Computed values

Crystal  Symmetry  Case  Method  Remark  Result
bismuth indium tantalum oxide (Bi<sub>3</sub>InTa<sub>4</sub>O<sub>16</sub>)  P1, triclinic  holes  r2SCAN + spin-orbit coupling  -  highest power factor over relaxation time (300 K) 8.7 ×10¹⁰ W/(m K² s); highest power factor over relaxation time (600 K) 10 ×10¹⁰ W/(m K² s); highest power factor over relaxation time (900 K) 9.1 ×10¹⁰ W/(m K² s)
zirconium oxide (Zr<sub>3</sub>O)  R-3c, rhombohedral  for T = 300 K  r2SCAN meta-GGA  -  frequency below which heat is carried (50%) 95 cm-1; frequency below which heat is carried (90%) 160 cm-1
strontium cobalt fluoride (Sr<sub>2</sub>CoF<sub>6</sub>)  P2<sub>1</sub>/c, monoclinic  -  r2SCAN+U and HSE06  -  strongest infrared line 284 cm-1; strongest infrared line's intensity 178 km/mol; total infrared intensity 1836 km/mol; highest polar longitudinal frequency 485 cm-1
cesium chromium sulfide (CsCr<sub>5</sub>S<sub>8</sub>)  C2/m, monoclinic  for T = 600 K  r2SCAN meta-GGA  -  cubic forces at classical thermal displacements percent of harmonic 22; four phonon percent of heat carrying phonons scattering 14; tunnelling percent of conductivity 7
C4H10Hg2O6P2  P21/c  -  r2SCAN+rVV10  -  mean phonon frequency (Hg) 83 cm-1; mean phonon frequency (H) 1639 cm-1; mean phonon frequency (C) 797 cm-1; mean phonon frequency (P) 601 cm-1; mean phonon frequency (O) 468 cm-1
barium palladium oxide (BaPdO<sub>3</sub>)  P6<sub>3</sub>mc, hexagonal  -  r2SCAN + spin-orbit coupling  -  undoped conductivity over relaxation time (a, 900 K) 5.8e-05 ×10¹⁸ per Ω m s; undoped conductivity over relaxation time (c, 900 K) 0.00027 ×10¹⁸ per Ω m s
magnesium molybdenum oxide (MgMo<sub>2</sub>O<sub>5</sub>)  Cmcm, orthorhombic  -  r2SCAN+U  -  energy above hull 95 meV/atom; density 4.89 g/cm³
Cu2ZnO4  I41/amd  at 300 K  r2SCAN meta-GGA  -  median speed (heat carriers along the best direction) 3.0 km/s; median lifetime (heat carriers along the best direction) 14 ps
SrMgNiF6  P-31c  -  r2SCAN+U  -  rms displacement along one axis at 298 K (Sr) 0.094 Å; rms displacement along one axis at 298 K (Mg) 0.093 Å; rms displacement along one axis at 298 K (Ni) 0.089 Å; rms displacement along one axis at 298 K (F) 0.119 Å
CaNi2O4  P2/c  at 300 K  r2SCAN+U  -  median free path (heat carriers) 41 nm; median speed (heat carriers) 4.1 km/s; median lifetime (heat carriers) 8.5 ps
CrB-type GeSr  -  -  r2SCAN meta-GGA  -  resistivity at 300 K (a) 37 μΩ cm; resistivity at 300 K (b) 100 μΩ cm; resistivity at 300 K (c) 22 μΩ cm
magnesium scandium vanadium oxide (MgSc<sub>2</sub>VO<sub>6</sub>)  P1, triclinic  -  r2SCAN+U and HSE06  signs depend on the cell's orientation  piezoelectric strain coefficient (d21) 1.4 pC/N; piezoelectric strain coefficient (d22) -1.4 pC/N; piezoelectric strain coefficient (d23) 0.3 pC/N; piezoelectric strain coefficient (d24) 3.2 pC/N; piezoelectric strain coefficient (d25) -1.1 pC/N; piezoelectric strain coefficient (d26) -2.5 pC/N
bismuth indium sulfide (BiInS<sub>3</sub>)  Pnma, orthorhombic  -  r2SCAN+rVV10  -  rms displacement along one axis at 298 K (Bi) 0.116 Å; rms displacement along one axis at 298 K (In) 0.108 Å; rms displacement along one axis at 298 K (S) 0.103 Å
Nb<sub>2</sub>O<sub>12</sub>SSi<sub>2</sub>  Cc, monoclinic  -  r2SCAN meta-GGA  -  highest polar longitudinal frequency 1268 cm-1
bismuth fluoride (BiF<sub>5</sub>)  I4/m, tetragonal  -  r2SCAN+rVV10  -  compliances at 0 K (S11 + S12) 23.6 1/TPa; compliances at 0 K (S13) -0.31 1/TPa; compliances at 0 K (S33) 4.20 1/TPa
Hg5Te4Se  R3m  -  r2SCAN+rVV10  without LO-TO splitting  top optical phonon 162 cm-1
F<sub>2</sub>O<sub>3</sub>TeZn<sub>2</sub>  Pnma, orthorhombic  for T = 300 K  r2SCAN meta-GGA  -  frequency below which heat is carried in 100 nm grains (50%) 59 cm-1; frequency below which heat is carried in 100 nm grains (90%) 216 cm-1
AsBe<sub>2</sub>P<sub>3</sub>Si<sub>2</sub>  C2, monoclinic  -  r2SCAN meta-GGA  -  rms displacement along one axis at 298 K (Be) 0.086 Å; rms displacement along one axis at 298 K (Si) 0.072 Å; rms displacement along one axis at 298 K (As) 0.071 Å; rms displacement along one axis at 298 K (P) 0.072 Å
K<sub>2</sub>Mg(CO<sub>3</sub>)<sub>2</sub>·4H<sub>2</sub>O  P2<sub>1</sub>/c, monoclinic  electrons  r2SCAN + spin-orbit coupling  -  Seebeck coefficient at 900 K (doping 1e+18 per cm³) -569 μV/K; Seebeck coefficient at 900 K (doping 1e+19 per cm³) -371 μV/K; Seebeck coefficient at 900 K (doping 1e+20 per cm³) -183 μV/K
MgNiO<sub>9</sub>Ti<sub>3</sub>Zn  P3, trigonal  -  r2SCAN+U and HSE06  -  largest shear thickness coupling k2 0.1 %; largest clamped film e31f 0.20 C/m²; largest harvesting figure 0.2 GPa
potassium platinum selenide (K<sub>2</sub>PtSe<sub>2</sub>)  Immm, orthorhombic  -  HSE06 hybrid DFT  -  electronic permittivity 5.34; refractive index 2.31; birefringence 0.901; reflectance below the gap 0.157; electronic polarisability 18.6 Å³ per formula unit
monoclinic O<sub>7</sub>P<sub>2</sub>Si  -  -  r2SCAN meta-GGA  -  highest polar longitudinal frequency 1318 cm-1
strontium aluminum molybdenum oxide (Sr<sub>3</sub>Al<sub>2</sub>MoO<sub>9</sub>)  P-3m1, trigonal  electrons  HSE06 + spin-orbit coupling  -  Seebeck coefficient at 300 K (doping 1e+18 per cm³) -652 μV/K; Seebeck coefficient at 300 K (doping 1e+19 per cm³) -458 μV/K; Seebeck coefficient at 300 K (doping 1e+20 per cm³) -286 μV/K; Seebeck coefficient at 300 K (doping 1e+21 per cm³) -140 μV/K
Se<sub>4</sub>SiZn<sub>2</sub>  I-42m, tetragonal  for T = 600 K  r2SCAN meta-GGA  -  frequency below which heat is carried in 100 nm grains (50%) 48 cm-1; frequency below which heat is carried in 100 nm grains (90%) 86 cm-1
Y3ONS2  C2/m  holes  r2SCAN + spin-orbit coupling  -  Seebeck coefficient at 900 K (doping 1e+18 per cm³) 711 μV/K; Seebeck coefficient at 900 K (doping 1e+19 per cm³) 513 μV/K; Seebeck coefficient at 900 K (doping 1e+20 per cm³) 317 μV/K; Seebeck coefficient at 900 K (doping 1e+21 per cm³) 141 μV/K
wurtzite CdTe  P63mc  electrons  PBEsol on HSE06 bands + spin-orbit coupling  -  highest phonon energy 21 meV
Hf2TiS6  C2/m  electrons  r2SCAN + spin-orbit coupling  The undoped crystal's own electrons and holes change the coefficient by 10 μV/K or more up to 10¹⁸ per cm³ at 600 K and up to 10¹⁹ at 900 K, and the second set's often at heavier doping and lower temperature too. Those values, of which some even have their sign reversed, hang on the gap, and on giving electrons and holes the same relaxation time. r2SCAN usually makes a gap too narrow. HSE06 gives these bands a gap of 1.28 eV  highest power factor over relaxation time (300 K) 18 ×10¹⁰ W/(m K² s); highest power factor over relaxation time (600 K) 39 ×10¹⁰ W/(m K² s); highest power factor over relaxation time (900 K) 52 ×10¹⁰ W/(m K² s)
strontium iridium germanide (SrIr<sub>2</sub>Ge<sub>2</sub>)  I4/mmm, tetragonal  -  PBEsol + spin-orbit coupling  -  phonon-limited resistivity at 300 K 19.0 μΩ cm
As<sub>4</sub>BrKO<sub>6</sub>  P6/mmm, hexagonal  -  r2SCAN+rVV10  without LO-TO splitting  top optical phonon 811 cm-1
intermetallic CaPtIn<sub>2</sub>  Cmcm, orthorhombic  -  r2SCAN meta-GGA  -  plasma energy 4.9 eV; root mean square Fermi speed 0.73 ×10⁶ m/s; states of both spins at Fermi level 0.39 per eV per atom; electron phonon coupling lambda 0.31; transport electron phonon coupling 0.30; phonon energy below which half of the transport coupling lies 12 meV
strontium beryllium oxide (Sr<sub>3</sub>Be<sub>2</sub>O<sub>5</sub>)  P2<sub>1</sub>/c, monoclinic  -  r2SCAN meta-GGA  without LO-TO splitting  top optical phonon 1024 cm-1
F<sub>3</sub>KOV  Pnma, orthorhombic  for T = 300 K  r2SCAN+U  -  frequency below which heat is carried (50%) 53 cm-1; frequency below which heat is carried (90%) 400 cm-1